Computed values

Calculations on Ba2CeCu4O8 [Cmmm, no. 65] with r²SCAN yield an incompressibility of 125 GPa.
With r2SCANh, we obtain for Pt35SiS36 [Pmm2, no. 25] an E_form of -0.6 eV per atom.
Calculations on AgMg3GaTe5 [C222, no. 21] with r2SCAN+rVV10 yield an incompressibility of 42 GPa.
Calculations on GeRuO4(130) [Cmmm, no. 65] with r²SCAN (remark: may be polar) yield a surface energy per unit area of 1.8 J/m².
With r²SCAN, we obtain for La2MgZrO6(010) [P21/c, no. 14] a surface energy per unit area of 1.3 J/m².
With r²SCAN, we obtain for Ba4O(O2)3 [I4/mmm] an incompressibility of 73 GPa.
Calculations on Ba2SrNiNb2O9 [P-3m1] with HSE yield a calculated E_gap of 4.2 eV.
Calculations on ZnMo2O4 [Pbcm, no. 57] with r2SCAN+U yield an incompressibility of 164 GPa.
With HSE, we obtain for Hg2Br3F [C2/m, no. 12] a calculated min. direct gap of 3.47 eV and a calculated band gap with SOC of 3.19 eV.
Calculations on TbIrP(110) [I41md, no. 109] with r²SCAN yield a surface energy per unit area of 1.4 J/m².
With r²SCAN, we obtain for TlPd2O4 [I41/a] an average volume per atom of 12 Å3/atom.
Calculations on La2MgSiO6 [R-3, no. 148] with r²SCAN yield an E_form of -3.4 eV per atom.
Calculations on Bi4Cu8O4S7 [I-4m2, no. 119] with r2SCAN+rVV10 yield an average volume per atom of 16 Å3/atom.
With r2SCAN+rVV10, we obtain for Ba13Hg2Te13 [I4/mmm] a magnetic moment of 0.0 Bohr magnetons per atom.
Calculations on the (130) facet of FeO(ClO4) [C2/c, no. 15] with r2SCAN+U+rVV10 yield a surface energy per unit area of 0.3 J/m².
With r²SCAN, we obtain for CoCu2Be8Al [R3m] an incompressibility of 151 GPa.
With r2SCAN+U, we obtain for Ba6Cm2Mo3O18 [P-1] a calculated E_gap of 1.4 eV.
With r²SCAN, we obtain for LiV4O10 [C2/m, no. 12] (remark: the magnetic order is undecided) a largest site-resolved magnetic moment of 0.23 Bohr magnetons, a net magnetization of 0.00 T, an absolute value of the spin polarization at E_F of 0.00 % and an E(lowest non-FM order) − E(FM) of -1 meV per magnetic atom.
With r²SCAN, we obtain for Na3Be2ZnP3(001) [Cmcm, no. 63] a surface energy per unit area of 0.6 J/m².
Calculations on Zr2N2Se [P63/mmc, no. 194] with HSE yield an E_form of -1.8 eV per atom.
Calculations on CaHf3N4 [Pm-3m] with r2SCAN+rVV10 yield an E_form of -1.9 eV per atom.
Calculations on Sc2MnB6 [Pbam, no. 55] with r²SCAN yield a ρ of 4.24 g/cm^3, an E_compound − E_competing phases of -22 meV per atom, an atomisation energy per atom of 6.16 eV per atom and a density of states at the Fermi level of 0.14 per eV per atom.
Calculations on BaAl2As2 [P21/c, no. 14] with r²SCAN yield an average volume per atom of 26 Å3/atom.
With r2SCAN+rVV10, we obtain for LiZnGaSi3S3 [Pmc21] an average volume per atom of 20 Å3/atom.
Calculations on SbAs3O6 [P212121] with HSE yield a calculated E_gap of 3.6 eV.
With RPBE, we obtain for MgHf3N4 [I4/mmm] a DFT-RPBE adsorption energy E_ads of H of -0.50 eV.
With r²SCAN, we obtain for In3Zr6N4 [P63/mmc, no. 194] an E_form of -1.3 eV per atom.
With r²SCAN, we obtain for Ba2Si [P-62m, no. 189] a ρ of 4.38 g/cm^3, an E_compound − E_competing phases of 34 meV per atom, an atomisation energy per atom of 3.33 eV per atom and a density of states at the Fermi level of 0.02 per eV per atom.
Calculations on GaSb3O6 [P-1, no. 2] with r²SCAN yield a shear modulus of 21 GPa and a modulus of elasticity of 51 GPa.
Calculations on NaReN2 [P-6m2] with r2SCANh yield a magnetic moment of 0.0 Bohr magnetons per atom.
Calculations on BAs3O6 [P-1, no. 2] with HSEsol yield a magnetic moment of 0.0 Bohr magnetons per atom.
Calculations on Cu3SCl [P3m1, no. 156] (spin-restricted) with r2SCAN+rVV10 yield a ρ of 3.59 g/cm^3 and an atomisation energy per atom of 3.50 eV per atom.